Relaxed structures from a DFT study of an adlayer of NO on Rh(100)

They can include metastable forms and reference structures, such as a clean host or a free molecule. Learned potentials proposed many of the starting structures, and made any amorphous part.

A slab (N8O8Rh80), relaxed in rev-vdW-DF2 with the first 48 atoms held:
96
Lattice="10.7803 0 0 0 10.7803 0 0 0 25" pbc="T T F"
Rh 0 0 6
Rh 2.695 0 6
Rh 5.39 0 6
Rh 8.085 0 6
Rh 0 2.695 6
Rh 2.695 2.695 6
Rh 5.39 2.695 6
Rh 8.085 2.695 6
Rh 0 5.39 6
Rh 2.695 5.39 6
Rh 5.39 5.39 6
Rh 8.085 5.39 6
Rh 0 8.085 6
Rh 2.695 8.085 6
Rh 5.39 8.085 6
Rh 8.085 8.085 6
Rh 1.347 1.347 7.906
Rh 4.043 1.347 7.906
Rh 6.738 1.347 7.906
Rh 9.433 1.347 7.906
Rh 1.347 4.043 7.906
Rh 4.043 4.043 7.906
Rh 6.738 4.043 7.906
Rh 9.433 4.043 7.906
Rh 1.347 6.738 7.906
Rh 4.043 6.738 7.906
Rh 6.738 6.738 7.906
Rh 9.433 6.738 7.906
Rh 1.347 9.433 7.906
Rh 4.043 9.433 7.906
Rh 6.738 9.433 7.906
Rh 9.433 9.433 7.906
Rh 0 0 9.811
Rh 2.695 0 9.811
Rh 5.39 0 9.811
Rh 8.085 0 9.811
Rh 0 2.695 9.811
Rh 2.695 2.695 9.811
Rh 5.39 2.695 9.811
Rh 8.085 2.695 9.811
Rh 0 5.39 9.811
Rh 2.695 5.39 9.811
Rh 5.39 5.39 9.811
Rh 8.085 5.39 9.811
Rh 0 8.085 9.811
Rh 2.695 8.085 9.811
Rh 5.39 8.085 9.811
Rh 8.085 8.085 9.811
Rh 1.341 1.345 11.72
Rh 4.049 1.345 11.72
Rh 6.754 1.343 11.723
Rh 9.416 1.342 11.723
Rh 1.35 4.026 11.707
Rh 4.04 4.025 11.707
Rh 6.74 4.06 11.707
Rh 9.43 4.06 11.707
Rh 1.365 6.743 11.723
Rh 4.026 6.743 11.723
Rh 6.731 6.74 11.719
Rh 9.44 6.74 11.72
Rh 1.357 9.444 11.74
Rh 4.033 9.445 11.74
Rh 6.747 9.421 11.74
Rh 9.424 9.421 11.741
Rh 5.399 2.715 13.51
Rh 10.77 2.716 13.51
Rh 0.01 5.369 13.51
Rh 5.381 5.37 13.51
Rh 2.695 0.042 13.626
Rh 5.415 0.022 13.633
Rh 10.755 0.022 13.634
Rh 8.085 2.746 13.622
Rh 2.696 5.339 13.622
Rh 8.085 8.043 13.626
Rh 0.025 8.063 13.634
Rh 5.366 8.063 13.633
Rh 8.085 0.011 13.82
Rh 2.696 8.074 13.82
Rh 2.694 2.689 13.852
Rh 8.086 5.396 13.852
N 6.606 0.028 15.134
N 9.563 0.029 15.135
N 8.075 3.907 15.147
N 2.707 4.178 15.147
N 1.217 8.054 15.134
N 4.174 8.057 15.134
N 2.698 1.204 15.154
N 8.084 6.881 15.154
O 6.503 0.022 16.315
O 9.666 0.023 16.316
O 2.704 1.095 16.334
O 8.069 3.79 16.327
O 2.716 4.295 16.327
O 8.079 6.989 16.334
O 1.114 8.058 16.316
O 4.278 8.064 16.315

A slab (N8O8Rh80), relaxed in rev-vdW-DF2 with the first 48 atoms held:
96
Lattice="10.7803 0 0 0 10.7803 0 0 0 25" pbc="T T F"
Rh 0 0 6
Rh 2.695 0 6
Rh 5.39 0 6
Rh 8.085 0 6
Rh 0 2.695 6
Rh 2.695 2.695 6
Rh 5.39 2.695 6
Rh 8.085 2.695 6
Rh 0 5.39 6
Rh 2.695 5.39 6
Rh 5.39 5.39 6
Rh 8.085 5.39 6
Rh 0 8.085 6
Rh 2.695 8.085 6
Rh 5.39 8.085 6
Rh 8.085 8.085 6
Rh 1.347 1.347 7.906
Rh 4.043 1.347 7.906
Rh 6.738 1.347 7.906
Rh 9.433 1.347 7.906
Rh 1.347 4.043 7.906
Rh 4.043 4.043 7.906
Rh 6.738 4.043 7.906
Rh 9.433 4.043 7.906
Rh 1.347 6.738 7.906
Rh 4.043 6.738 7.906
Rh 6.738 6.738 7.906
Rh 9.433 6.738 7.906
Rh 1.347 9.433 7.906
Rh 4.043 9.433 7.906
Rh 6.738 9.433 7.906
Rh 9.433 9.433 7.906
Rh 0 0 9.811
Rh 2.695 0 9.811
Rh 5.39 0 9.811
Rh 8.085 0 9.811
Rh 0 2.695 9.811
Rh 2.695 2.695 9.811
Rh 5.39 2.695 9.811
Rh 8.085 2.695 9.811
Rh 0 5.39 9.811
Rh 2.695 5.39 9.811
Rh 5.39 5.39 9.811
Rh 8.085 5.39 9.811
Rh 0 8.085 9.811
Rh 2.695 8.085 9.811
Rh 5.39 8.085 9.811
Rh 8.085 8.085 9.811
Rh 6.745 1.337 11.707
Rh 9.426 1.338 11.707
Rh 1.349 1.355 11.72
Rh 4.042 1.355 11.719
Rh 1.348 4.036 11.719
Rh 4.041 4.035 11.72
Rh 6.745 4.052 11.707
Rh 9.425 4.053 11.707
Rh 1.361 6.734 11.742
Rh 4.029 6.734 11.741
Rh 6.738 6.745 11.721
Rh 9.432 6.745 11.72
Rh 1.361 9.436 11.742
Rh 4.028 9.437 11.742
Rh 6.738 9.426 11.72
Rh 9.432 9.426 11.721
Rh 5.42 2.695 13.513
Rh 8.085 2.695 13.502
Rh 10.75 2.696 13.513
Rh 8.085 8.085 13.53
Rh 2.696 0.046 13.624
Rh 5.418 0.018 13.617
Rh 10.754 0.019 13.617
Rh 2.694 5.343 13.624
Rh 5.417 5.371 13.617
Rh 10.752 5.372 13.617
Rh 5.398 8.085 13.638
Rh 10.772 8.085 13.638
Rh 8.086 0.005 13.84
Rh 8.084 5.384 13.841
Rh 2.695 8.085 13.816
Rh 2.695 2.695 13.861
N 6.597 0.026 15.133
N 9.574 0.026 15.133
N 6.596 5.367 15.134
N 9.573 5.368 15.133
N 1.217 8.084 15.12
N 4.172 8.084 15.12
N 2.695 1.204 15.155
N 2.694 4.185 15.156
O 6.48 0.019 16.313
O 9.691 0.02 16.313
O 2.697 1.085 16.334
O 2.693 4.305 16.335
O 6.478 5.374 16.314
O 9.692 5.375 16.313
O 1.106 8.082 16.301
O 4.283 8.082 16.301

A slab (N8O8Rh80), relaxed in rev-vdW-DF2 with the first 48 atoms held:
96
Lattice="10.7803 0 0 0 10.7803 0 0 0 25" pbc="T T F"
Rh 0 0 6
Rh 2.695 0 6
Rh 5.39 0 6
Rh 8.085 0 6
Rh 0 2.695 6
Rh 2.695 2.695 6
Rh 5.39 2.695 6
Rh 8.085 2.695 6
Rh 0 5.39 6
Rh 2.695 5.39 6
Rh 5.39 5.39 6
Rh 8.085 5.39 6
Rh 0 8.085 6
Rh 2.695 8.085 6
Rh 5.39 8.085 6
Rh 8.085 8.085 6
Rh 1.347 1.347 7.906
Rh 4.043 1.347 7.906
Rh 6.738 1.347 7.906
Rh 9.433 1.347 7.906
Rh 1.347 4.043 7.906
Rh 4.043 4.043 7.906
Rh 6.738 4.043 7.906
Rh 9.433 4.043 7.906
Rh 1.347 6.738 7.906
Rh 4.043 6.738 7.906
Rh 6.738 6.738 7.906
Rh 9.433 6.738 7.906
Rh 1.347 9.433 7.906
Rh 4.043 9.433 7.906
Rh 6.738 9.433 7.906
Rh 9.433 9.433 7.906
Rh 0 0 9.811
Rh 2.695 0 9.811
Rh 5.39 0 9.811
Rh 8.085 0 9.811
Rh 0 2.695 9.811
Rh 2.695 2.695 9.811
Rh 5.39 2.695 9.811
Rh 8.085 2.695 9.811
Rh 0 5.39 9.811
Rh 2.695 5.39 9.811
Rh 5.39 5.39 9.811
Rh 8.085 5.39 9.811
Rh 0 8.085 9.811
Rh 2.695 8.085 9.811
Rh 5.39 8.085 9.811
Rh 8.085 8.085 9.811
Rh 1.335 1.331 11.733
Rh 4.046 1.325 11.722
Rh 6.76 1.35 11.722
Rh 9.425 1.358 11.732
Rh 1.368 4.04 11.724
Rh 4.037 4.023 11.704
Rh 6.729 4.063 11.717
Rh 9.428 4.052 11.709
Rh 1.358 6.738 11.725
Rh 6.732 6.724 11.716
Rh 9.442 6.717 11.725
Rh 4.029 6.76 11.707
Rh 1.338 9.446 11.737
Rh 6.756 9.426 11.725
Rh 9.42 9.429 11.727
Rh 4.047 9.453 11.727
Rh 5.391 2.696 13.506
Rh 0.001 8.062 13.528
Rh 5.389 8.082 13.513
Rh 0.008 2.715 13.627
Rh 2.722 2.665 13.63
Rh 8.064 2.741 13.623
Rh 0.037 5.415 13.647
Rh 2.706 5.395 13.636
Rh 5.354 5.392 13.627
Rh 8.082 8.046 13.625
Rh 2.687 8.103 13.638
Rh 5.438 10.778 13.63
Rh 10.739 10.774 13.631
Rh 8.09 0.003 13.828
Rh 8.055 5.399 13.826
Rh 2.701 10.773 13.817
N 0.162 4.051 15.024
N 4.036 5.373 15.048
N 9.567 0.015 15.148
N 2.743 1.471 15.13
N 7.931 3.914 15.133
N 8.073 6.88 15.143
N 2.697 9.295 15.136
N 6.61 10.77 15.144
O 0.218 4.028 16.212
O 4.041 5.348 16.235
O 9.664 0.02 16.329
O 2.747 1.579 16.31
O 7.86 3.81 16.312
O 8.062 6.979 16.324
O 2.707 9.205 16.318
O 6.507 10.766 16.325

A slab (N8O8Rh80), relaxed in rev-vdW-DF2 with the first 48 atoms held:
96
Lattice="10.7803 0 0 0 10.7803 0 0 0 25" pbc="T T F"
Rh 0 0 6
Rh 2.695 0 6
Rh 5.39 0 6
Rh 8.085 0 6
Rh 0 2.695 6
Rh 2.695 2.695 6
Rh 5.39 2.695 6
Rh 8.085 2.695 6
Rh 0 5.39 6
Rh 2.695 5.39 6
Rh 5.39 5.39 6
Rh 8.085 5.39 6
Rh 0 8.085 6
Rh 2.695 8.085 6
Rh 5.39 8.085 6
Rh 8.085 8.085 6
Rh 1.347 1.347 7.906
Rh 4.043 1.347 7.906
Rh 6.738 1.347 7.906
Rh 9.433 1.347 7.906
Rh 1.347 4.043 7.906
Rh 4.043 4.043 7.906
Rh 6.738 4.043 7.906
Rh 9.433 4.043 7.906
Rh 1.347 6.738 7.906
Rh 4.043 6.738 7.906
Rh 6.738 6.738 7.906
Rh 9.433 6.738 7.906
Rh 1.347 9.433 7.906
Rh 4.043 9.433 7.906
Rh 6.738 9.433 7.906
Rh 9.433 9.433 7.906
Rh 0 0 9.811
Rh 2.695 0 9.811
Rh 5.39 0 9.811
Rh 8.085 0 9.811
Rh 0 2.695 9.811
Rh 2.695 2.695 9.811
Rh 5.39 2.695 9.811
Rh 8.085 2.695 9.811
Rh 0 5.39 9.811
Rh 2.695 5.39 9.811
Rh 5.39 5.39 9.811
Rh 8.085 5.39 9.811
Rh 0 8.085 9.811
Rh 2.695 8.085 9.811
Rh 5.39 8.085 9.811
Rh 8.085 8.085 9.811
Rh 6.758 1.343 11.717
Rh 9.426 1.35 11.705
Rh 1.338 1.357 11.731
Rh 4.045 1.355 11.727
Rh 1.35 4.022 11.722
Rh 4.042 4.03 11.725
Rh 6.74 4.041 11.701
Rh 9.423 4.052 11.709
Rh 1.368 6.734 11.727
Rh 6.715 6.746 11.713
Rh 9.438 6.744 11.708
Rh 1.366 9.444 11.733
Rh 6.725 9.433 11.712
Rh 9.439 9.413 11.717
Rh 4.031 6.752 11.75
Rh 4.034 9.417 11.76
Rh 5.415 0.012 13.524
Rh 5.41 5.378 13.516
Rh 8.086 5.406 13.506
Rh 10.755 5.394 13.51
Rh 2.704 0.042 13.626
Rh 5.432 2.699 13.623
Rh 10.738 2.717 13.617
Rh 2.699 5.342 13.632
Rh 0.003 8.056 13.618
Rh 8.081 8.059 13.611
Rh 8.068 10.76 13.638
Rh 10.767 10.775 13.625
Rh 2.697 2.691 13.829
Rh 8.081 2.736 13.838
Rh 2.688 8.08 13.831
Rh 5.397 8.084 13.848
N 9.428 10.655 15.016
N 2.691 1.212 15.147
N 6.597 2.696 15.144
N 9.567 2.864 15.133
N 2.702 4.17 15.146
N 1.17 8.02 15.127
N 6.916 8.021 15.128
N 4.038 8.158 15.233
O 9.431 10.584 16.204
O 2.689 1.111 16.328
O 6.493 2.687 16.325
O 9.677 2.934 16.311
O 2.698 4.271 16.327
O 1.066 8.017 16.308
O 7.031 8.016 16.308
O 4.035 8.209 16.414

A slab (N10O10Rh80), relaxed in rev-vdW-DF2 with the first 48 atoms held:
100
Lattice="10.7803 0 0 0 10.7803 0 0 0 25" pbc="T T F"
Rh 0 0 6
Rh 2.695 0 6
Rh 5.39 0 6
Rh 8.085 0 6
Rh 0 2.695 6
Rh 2.695 2.695 6
Rh 5.39 2.695 6
Rh 8.085 2.695 6
Rh 0 5.39 6
Rh 2.695 5.39 6
Rh 5.39 5.39 6
Rh 8.085 5.39 6
Rh 0 8.085 6
Rh 2.695 8.085 6
Rh 5.39 8.085 6
Rh 8.085 8.085 6
Rh 1.347 1.347 7.906
Rh 4.043 1.347 7.906
Rh 6.738 1.347 7.906
Rh 9.433 1.347 7.906
Rh 1.347 4.043 7.906
Rh 4.043 4.043 7.906
Rh 6.738 4.043 7.906
Rh 9.433 4.043 7.906
Rh 1.347 6.738 7.906
Rh 4.043 6.738 7.906
Rh 6.738 6.738 7.906
Rh 9.433 6.738 7.906
Rh 1.347 9.433 7.906
Rh 4.043 9.433 7.906
Rh 6.738 9.433 7.906
Rh 9.433 9.433 7.906
Rh 0 0 9.811
Rh 2.695 0 9.811
Rh 5.39 0 9.811
Rh 8.085 0 9.811
Rh 0 2.695 9.811
Rh 2.695 2.695 9.811
Rh 5.39 2.695 9.811
Rh 8.085 2.695 9.811
Rh 0 5.39 9.811
Rh 2.695 5.39 9.811
Rh 5.39 5.39 9.811
Rh 8.085 5.39 9.811
Rh 0 8.085 9.811
Rh 2.695 8.085 9.811
Rh 5.39 8.085 9.811
Rh 8.085 8.085 9.811
Rh 6.756 1.342 11.71
Rh 9.415 1.342 11.71
Rh 1.342 1.36 11.728
Rh 4.048 1.36 11.728
Rh 1.342 4.03 11.728
Rh 4.048 4.03 11.728
Rh 6.756 4.048 11.71
Rh 9.414 4.048 11.71
Rh 1.367 6.73 11.731
Rh 4.023 6.73 11.73
Rh 6.734 6.745 11.705
Rh 9.437 6.745 11.704
Rh 1.367 9.441 11.731
Rh 4.023 9.441 11.731
Rh 6.734 9.426 11.704
Rh 9.437 9.426 11.705
Rh 8.085 8.085 13.504
Rh 2.695 0.044 13.628
Rh 5.425 2.695 13.61
Rh 10.745 2.695 13.61
Rh 2.695 5.346 13.628
Rh 5.409 5.399 13.605
Rh 10.761 5.399 13.604
Rh 5.392 8.085 13.619
Rh 10.779 8.085 13.619
Rh 5.41 10.771 13.604
Rh 10.761 10.771 13.605
Rh 2.695 2.695 13.823
Rh 8.085 2.695 13.809
Rh 8.085 5.453 13.804
Rh 2.695 8.085 13.807
Rh 8.085 10.718 13.803
N 2.703 1.216 15.144
N 6.603 2.696 15.123
N 9.567 2.694 15.123
N 2.688 4.174 15.144
N 6.597 5.608 15.101
N 9.573 5.607 15.101
N 1.221 8.085 15.107
N 4.169 8.086 15.107
N 6.598 10.563 15.101
N 9.573 10.562 15.101
O 2.708 1.121 16.325
O 6.507 2.696 16.306
O 9.663 2.694 16.306
O 2.683 4.269 16.325
O 6.497 5.721 16.278
O 9.673 5.719 16.278
O 1.102 8.086 16.286
O 4.289 8.086 16.286
O 9.672 10.449 16.278
O 6.497 10.451 16.278

A slab (N10O10Rh80), relaxed in rev-vdW-DF2 with the first 48 atoms held:
100
Lattice="10.7803 0 0 0 10.7803 0 0 0 25" pbc="T T F"
Rh 0 0 6
Rh 2.695 0 6
Rh 5.39 0 6
Rh 8.085 0 6
Rh 0 2.695 6
Rh 2.695 2.695 6
Rh 5.39 2.695 6
Rh 8.085 2.695 6
Rh 0 5.39 6
Rh 2.695 5.39 6
Rh 5.39 5.39 6
Rh 8.085 5.39 6
Rh 0 8.085 6
Rh 2.695 8.085 6
Rh 5.39 8.085 6
Rh 8.085 8.085 6
Rh 1.347 1.347 7.906
Rh 4.043 1.347 7.906
Rh 6.738 1.347 7.906
Rh 9.433 1.347 7.906
Rh 1.347 4.043 7.906
Rh 4.043 4.043 7.906
Rh 6.738 4.043 7.906
Rh 9.433 4.043 7.906
Rh 1.347 6.738 7.906
Rh 4.043 6.738 7.906
Rh 6.738 6.738 7.906
Rh 9.433 6.738 7.906
Rh 1.347 9.433 7.906
Rh 4.043 9.433 7.906
Rh 6.738 9.433 7.906
Rh 9.433 9.433 7.906
Rh 0 0 9.811
Rh 2.695 0 9.811
Rh 5.39 0 9.811
Rh 8.085 0 9.811
Rh 0 2.695 9.811
Rh 2.695 2.695 9.811
Rh 5.39 2.695 9.811
Rh 8.085 2.695 9.811
Rh 0 5.39 9.811
Rh 2.695 5.39 9.811
Rh 5.39 5.39 9.811
Rh 8.085 5.39 9.811
Rh 0 8.085 9.811
Rh 2.695 8.085 9.811
Rh 5.39 8.085 9.811
Rh 8.085 8.085 9.811
Rh 6.753 1.342 11.704
Rh 9.43 1.349 11.694
Rh 1.344 1.361 11.725
Rh 4.039 1.363 11.719
Rh 1.34 4.031 11.726
Rh 4.049 4.036 11.727
Rh 6.756 4.045 11.71
Rh 9.413 4.05 11.712
Rh 1.367 6.724 11.727
Rh 6.728 6.74 11.705
Rh 9.424 6.74 11.715
Rh 1.369 9.44 11.726
Rh 4.029 9.421 11.743
Rh 6.718 9.431 11.705
Rh 9.441 9.416 11.702
Rh 4.035 6.75 11.764
Rh 5.406 0.011 13.508
Rh 2.704 0.047 13.625
Rh 5.425 2.671 13.611
Rh 10.747 2.691 13.61
Rh 2.694 5.344 13.623
Rh 5.405 5.38 13.609
Rh 10.761 5.395 13.611
Rh 0.01 8.082 13.597
Rh 8.074 8.094 13.586
Rh 8.071 10.758 13.615
Rh 10.775 10.773 13.61
Rh 2.695 2.696 13.825
Rh 8.081 2.665 13.809
Rh 8.085 5.412 13.799
Rh 2.683 8.093 13.833
Rh 5.386 8.131 13.827
N 9.436 10.588 14.994
N 2.678 1.218 15.143
N 6.6 2.459 15.115
N 9.564 2.69 15.12
N 2.721 4.178 15.145
N 6.602 5.393 15.108
N 9.568 5.598 15.104
N 1.17 8.121 15.117
N 6.904 8.314 15.095
N 4.037 8.008 15.225
O 9.427 10.48 16.179
O 2.668 1.12 16.324
O 6.506 2.347 16.292
O 9.658 2.694 16.302
O 2.737 4.277 16.326
O 6.508 5.404 16.292
O 9.663 5.721 16.279
O 1.038 8.132 16.294
O 7.033 8.395 16.271
O 4.051 7.934 16.405

A slab (N10O10Rh80), relaxed in rev-vdW-DF2 with the first 48 atoms held:
100
Lattice="10.7803 0 0 0 10.7803 0 0 0 25" pbc="T T F"
Rh 0 0 6
Rh 2.695 0 6
Rh 5.39 0 6
Rh 8.085 0 6
Rh 0 2.695 6
Rh 2.695 2.695 6
Rh 5.39 2.695 6
Rh 8.085 2.695 6
Rh 0 5.39 6
Rh 2.695 5.39 6
Rh 5.39 5.39 6
Rh 8.085 5.39 6
Rh 0 8.085 6
Rh 2.695 8.085 6
Rh 5.39 8.085 6
Rh 8.085 8.085 6
Rh 1.347 1.347 7.906
Rh 4.043 1.347 7.906
Rh 6.738 1.347 7.906
Rh 9.433 1.347 7.906
Rh 1.347 4.043 7.906
Rh 4.043 4.043 7.906
Rh 6.738 4.043 7.906
Rh 9.433 4.043 7.906
Rh 1.347 6.738 7.906
Rh 4.043 6.738 7.906
Rh 6.738 6.738 7.906
Rh 9.433 6.738 7.906
Rh 1.347 9.433 7.906
Rh 4.043 9.433 7.906
Rh 6.738 9.433 7.906
Rh 9.433 9.433 7.906
Rh 0 0 9.811
Rh 2.695 0 9.811
Rh 5.39 0 9.811
Rh 8.085 0 9.811
Rh 0 2.695 9.811
Rh 2.695 2.695 9.811
Rh 5.39 2.695 9.811
Rh 8.085 2.695 9.811
Rh 0 5.39 9.811
Rh 2.695 5.39 9.811
Rh 5.39 5.39 9.811
Rh 8.085 5.39 9.811
Rh 0 8.085 9.811
Rh 2.695 8.085 9.811
Rh 5.39 8.085 9.811
Rh 8.085 8.085 9.811
Rh 6.755 1.345 11.7
Rh 9.44 1.34 11.683
Rh 1.342 1.363 11.719
Rh 4.029 1.355 11.704
Rh 1.343 4.034 11.72
Rh 4.049 4.034 11.732
Rh 6.747 4.038 11.719
Rh 9.424 4.064 11.696
Rh 1.369 6.725 11.727
Rh 6.724 6.74 11.709
Rh 9.42 6.741 11.72
Rh 1.373 9.435 11.726
Rh 6.714 9.438 11.719
Rh 9.437 9.409 11.704
Rh 4.043 6.748 11.767
Rh 4.04 9.424 11.757
Rh 2.687 0.045 13.619
Rh 5.409 0.033 13.613
Rh 5.423 2.684 13.627
Rh 8.095 2.676 13.619
Rh 10.76 2.695 13.616
Rh 2.692 5.348 13.624
Rh 5.407 5.364 13.615
Rh 10.759 5.395 13.61
Rh 0.008 8.081 13.599
Rh 8.071 8.09 13.596
Rh 8.1 10.769 13.61
Rh 10.776 10.774 13.607
Rh 2.673 2.7 13.823
Rh 8.079 5.387 13.801
Rh 2.683 8.091 13.834
Rh 5.387 8.11 13.825
N 5.584 1.349 15.031
N 9.432 2.682 15.022
N 9.443 10.595 15.003
N 2.538 1.218 15.133
N 2.717 4.182 15.144
N 6.608 5.218 15.114
N 9.56 5.586 15.102
N 1.171 8.111 15.118
N 6.902 8.231 15.106
N 4.036 8.04 15.228
O 5.642 1.353 16.219
O 9.42 2.693 16.211
O 9.439 10.475 16.185
O 2.465 1.118 16.312
O 2.733 4.274 16.325
O 6.523 5.158 16.295
O 9.656 5.705 16.278
O 1.038 8.122 16.295
O 7.028 8.289 16.283
O 4.045 7.995 16.409

A slab (N10O10Rh80), relaxed in rev-vdW-DF2 with the first 48 atoms held:
100
Lattice="10.7803 0 0 0 10.7803 0 0 0 25" pbc="T T F"
Rh 0 0 6
Rh 2.695 0 6
Rh 5.39 0 6
Rh 8.085 0 6
Rh 0 2.695 6
Rh 2.695 2.695 6
Rh 5.39 2.695 6
Rh 8.085 2.695 6
Rh 0 5.39 6
Rh 2.695 5.39 6
Rh 5.39 5.39 6
Rh 8.085 5.39 6
Rh 0 8.085 6
Rh 2.695 8.085 6
Rh 5.39 8.085 6
Rh 8.085 8.085 6
Rh 1.347 1.347 7.906
Rh 4.043 1.347 7.906
Rh 6.738 1.347 7.906
Rh 9.433 1.347 7.906
Rh 1.347 4.043 7.906
Rh 4.043 4.043 7.906
Rh 6.738 4.043 7.906
Rh 9.433 4.043 7.906
Rh 1.347 6.738 7.906
Rh 4.043 6.738 7.906
Rh 6.738 6.738 7.906
Rh 9.433 6.738 7.906
Rh 1.347 9.433 7.906
Rh 4.043 9.433 7.906
Rh 6.738 9.433 7.906
Rh 9.433 9.433 7.906
Rh 0 0 9.811
Rh 2.695 0 9.811
Rh 5.39 0 9.811
Rh 8.085 0 9.811
Rh 0 2.695 9.811
Rh 2.695 2.695 9.811
Rh 5.39 2.695 9.811
Rh 8.085 2.695 9.811
Rh 0 5.39 9.811
Rh 2.695 5.39 9.811
Rh 5.39 5.39 9.811
Rh 8.085 5.39 9.811
Rh 0 8.085 9.811
Rh 2.695 8.085 9.811
Rh 5.39 8.085 9.811
Rh 8.085 8.085 9.811
Rh 6.754 1.344 11.707
Rh 9.432 1.331 11.693
Rh 1.345 1.362 11.723
Rh 4.041 1.353 11.714
Rh 1.345 4.03 11.722
Rh 4.04 4.037 11.716
Rh 6.753 4.045 11.706
Rh 9.431 4.059 11.694
Rh 1.367 6.728 11.729
Rh 6.724 6.74 11.705
Rh 9.422 6.745 11.72
Rh 1.367 9.442 11.729
Rh 6.723 9.43 11.705
Rh 9.421 9.426 11.719
Rh 4.036 6.75 11.757
Rh 4.036 9.421 11.757
Rh 5.418 2.694 13.509
Rh 2.699 0.048 13.621
Rh 5.405 0.032 13.609
Rh 8.073 2.694 13.619
Rh 10.762 2.694 13.617
Rh 2.696 5.343 13.62
Rh 5.405 5.356 13.608
Rh 10.764 5.394 13.607
Rh 0.006 8.084 13.592
Rh 8.072 8.083 13.593
Rh 10.764 10.775 13.607
Rh 8.083 0.003 13.789
Rh 2.705 2.696 13.833
Rh 8.081 5.385 13.791
Rh 2.676 8.085 13.834
Rh 5.377 8.086 13.826
N 9.427 2.692 15.01
N 6.607 0.227 15.097
N 2.704 1.211 15.145
N 2.738 4.18 15.144
N 6.605 5.161 15.097
N 9.562 5.583 15.094
N 1.163 8.081 15.117
N 6.896 8.083 15.102
N 9.562 10.575 15.092
N 4.026 8.082 15.229
O 9.405 2.687 16.201
O 6.524 0.318 16.277
O 2.711 1.107 16.325
O 2.765 4.286 16.324
O 6.52 5.066 16.277
O 9.65 5.708 16.27
O 1.029 8.077 16.294
O 7.025 8.081 16.282
O 9.65 10.443 16.267
O 4.037 8.079 16.411

A slab (N12O12Rh80), relaxed in rev-vdW-DF2 with the first 48 atoms held:
104
Lattice="10.7803 0 0 0 10.7803 0 0 0 25" pbc="T T F"
Rh 0 0 6
Rh 2.695 0 6
Rh 5.39 0 6
Rh 8.085 0 6
Rh 0 2.695 6
Rh 2.695 2.695 6
Rh 5.39 2.695 6
Rh 8.085 2.695 6
Rh 0 5.39 6
Rh 2.695 5.39 6
Rh 5.39 5.39 6
Rh 8.085 5.39 6
Rh 0 8.085 6
Rh 2.695 8.085 6
Rh 5.39 8.085 6
Rh 8.085 8.085 6
Rh 1.347 1.347 7.906
Rh 4.043 1.347 7.906
Rh 6.738 1.347 7.906
Rh 9.433 1.347 7.906
Rh 1.347 4.043 7.906
Rh 4.043 4.043 7.906
Rh 6.738 4.043 7.906
Rh 9.433 4.043 7.906
Rh 1.347 6.738 7.906
Rh 4.043 6.738 7.906
Rh 6.738 6.738 7.906
Rh 9.433 6.738 7.906
Rh 1.347 9.433 7.906
Rh 4.043 9.433 7.906
Rh 6.738 9.433 7.906
Rh 9.433 9.433 7.906
Rh 0 0 9.811
Rh 2.695 0 9.811
Rh 5.39 0 9.811
Rh 8.085 0 9.811
Rh 0 2.695 9.811
Rh 2.695 2.695 9.811
Rh 5.39 2.695 9.811
Rh 8.085 2.695 9.811
Rh 0 5.39 9.811
Rh 2.695 5.39 9.811
Rh 5.39 5.39 9.811
Rh 8.085 5.39 9.811
Rh 0 8.085 9.811
Rh 2.695 8.085 9.811
Rh 5.39 8.085 9.811
Rh 8.085 8.085 9.811
Rh 4.049 1.329 11.711
Rh 6.753 1.346 11.735
Rh 1.35 1.352 11.694
Rh 9.415 1.364 11.721
Rh 1.333 4.045 11.735
Rh 6.736 4.039 11.694
Rh 9.451 4.027 11.721
Rh 4.037 4.061 11.71
Rh 1.346 6.742 11.694
Rh 6.724 6.736 11.735
Rh 9.427 6.72 11.71
Rh 4.061 6.754 11.721
Rh 1.362 9.435 11.735
Rh 4.025 9.417 11.721
Rh 6.74 9.429 11.694
Rh 9.439 9.452 11.711
Rh 0.001 0.008 13.584
Rh 2.708 2.692 13.581
Rh 5.378 2.699 13.58
Rh 2.695 5.398 13.584
Rh 8.085 5.383 13.584
Rh 8.098 8.089 13.58
Rh 10.768 8.083 13.58
Rh 5.391 10.774 13.583
Rh 2.697 0.007 13.794
Rh 0.02 2.69 13.802
Rh 8.066 2.701 13.802
Rh -0.001 5.398 13.794
Rh 5.389 5.384 13.794
Rh 2.676 8.08 13.802
Rh 5.41 8.091 13.802
Rh 8.087 10.775 13.794
N 10.761 1.182 15.093
N 2.888 1.512 15.082
N 5.191 3.879 15.082
N 8.099 4.211 15.093
N 2.709 6.57 15.093
N 10.582 6.903 15.081
N 8.277 9.27 15.082
N 5.37 9.601 15.093
N 7.824 1.34 15.18
N 0.254 4.052 15.181
N 5.646 6.731 15.181
N 2.433 9.441 15.18
O 10.745 1.075 16.276
O 2.969 1.613 16.261
O 5.107 3.779 16.26
O 8.108 4.318 16.276
O 2.72 6.463 16.276
O 10.497 7.003 16.26
O 8.357 9.169 16.261
O 5.353 9.708 16.276
O 7.662 1.331 16.352
O 0.405 4.061 16.355
O 5.8 6.722 16.354
O 2.271 9.45 16.352
